Calculated properties

Crystal; Case; Functional; Result
product complex of the gas-phase ligand exchange Pt(CH3)2(cod) + BCl3 → Pt(CH3)(cod)Cl + BCl2CH3; "singlet; cod: 1,5-cyclooctadiene"; ωB97X-D3(BJ); "Pt–C distance (bond broken in the reaction) 4.65 Å; Mayer bond order for the platinum–carbon bond that undergoes cleavage in the reaction 0.00; B–Cl distance (bond broken in the reaction) 3.19 Å; Mayer bond order for the boron–chlorine bond that undergoes cleavage in the reaction 0.06; Pt–Cl separation for the bond created by the reaction 2.32 Å; MBO(Pt–Cl) for the bond formed during the reaction 0.73"
gaseous Pt(CO)3(NMe3); name: tricarbonyl(trimethylamine)platinum; ωB97X-D3(BJ); "distance from central Pt to ligand C 1.938 Å; Pt-N internuclear distance 2.494 Å; narrowest C–Pt–C angle 116 degrees; largest C–Pt–C bond angle 117 degrees; smallest angle between Pt–C and Pt–N bonds at the same Pt atom 100 degrees; θ_max(C–Pt–N) 101 degrees"
transition state of the gas-phase protolysis Pt(CH3)2(cod) + HBr → Pt(CH3)(cod)Br + CH4; "singlet path; cod: 1,5-cyclooctadiene"; ωB97X-D3(BJ); "d(Pt–C) of the breaking bond 2.19 Å; Mayer bond order (MBO) of the Pt–C bond being broken 0.60; d(H–Br) of the breaking bond 1.78 Å; Mayer bond order (MBO) of the H–Br bond being broken 0.48; forming Pt–Br bond length 3.23 Å; MBO of the forming Pt–Br bond 0.17"
an intermediate of the gas-phase protolysis Pt(CH3)3Cp + HI → Pt(CH3)2CpI + CH4; singlet, whose only reacting bonds are the old Pt-C and the new H-C; ωB97X-D3(BJ); "Pt–C distance (bond broken in the reaction) 2.50 Å; Mayer bond order for the platinum–carbon bond that undergoes cleavage in the reaction 0.37; H–I distance (bond broken in the reaction) 2.74 Å; Mayer bond order for the hydrogen–iodine bond that undergoes cleavage in the reaction 0.14; Pt–I separation for the bond created by the reaction 3.78 Å; MBO(Pt–I) for the bond formed during the reaction 0.16"